compound, case, functional, remark, "Cu 2p3/2 binding energy (referenced to the Fermi level, calibrated to one measured line) [eV]", Cu 2p3/2 binding energy shift relative to the substrate peak [eV]
bare Cu(111) surface, "surface Cu atom (bonded to H and 9 Cu, and to Si of the adsorbate; 0.1 Å above the adsorbate-free surface's top heavy atom; one of 2 alike) beside intact adsorbed SiH2Cl2, surface coverage 1.14 nm⁻²", RPBE ΔSCF on r2SCAN+rVV10 geometries, "its lab check passed, but had no case like this", 933.42, 0.61